{"compound": "CsAu", "space_group": "Pm-3m, cubic", "system": "uniaxial [111] strain of -1.5%", "measured": "unstrained CsAu (CsCl type, Pm-3m): optical gap 2.6 eV (298 K)", "method": "HSE06 hybrid DFT", "calculated band gap [eV]": 0.92}
{"compound": "Ga3AlSb2As2", "space_group": "Pmm2", "system": "+2% biaxial strain in the (100) plane", "method": "DFT (PBEsol)", "calculated band gap [eV]": 0.00}
{"compound": "Hf4ZrC2N3", "space_group": "Imm2, orthorhombic", "system": "under biaxial strain of -3% in the (001) plane", "method": "RPBE", "calculated band gap [eV]": 0.00}
{"compound": "Al2PAs", "space_group": "P2_13, cubic", "method": "HSEsol", "calculated band gap [eV]": 1.30}
{"compound": "Pb4CdSe3Te2", "space_group": "Cm, monoclinic", "method": "HSE06 hybrid DFT", "calculated band gap [eV]": 1.05}
{"compound": "Cd4Se3Te", "space_group": "Cm, monoclinic", "system": "applied [010]–[100] shear of +2.25%", "method": "HSE06@PBE", "calculated band gap [eV]": 1.04}
{"compound": "hexagonal LiZnSb", "space_group": "P63mc", "method": "GW (G0W0@PBE)", "calculated band gap [eV]": 0.77}
{"compound": "WTaS3Se", "space_group": "P3m1, trigonal", "method": "optB88-vdW", "calculated band gap [eV]": 0.00}